First-principles data

Formula & System & Functional & Remark & O 1s binding energy shift without final-state effects, relative to the O average in the defect-free film [eV] & O 1s binding energy shift without final-state effects, relative to the same atom in the absence of the defect [eV] \\
\hline
amorphous InGaZnO₄ with a low mass density of 5.53 g cm⁻³ & O atom (neighbours Zn at 1.92 Å (which has 5 O), In at 2.02 Å (5 O), In at 2.06 Å (4 O); 2.77 Å from the defect) at an O vacancy holding two H (charge 0; as two H on metals; the missing O was bonded to 1 In, 1 Ga and 1 Zn; nearest metals Zn at 2.6 Å, In at 2.6 Å, Ga at 2.7 Å, Zn at 2.9 Å and Zn at 3.2 Å) & r2SCAN & not checked against measurements; a learned potential made the glass; with the core hole its sign may differ & -0.83 & -0.76 \\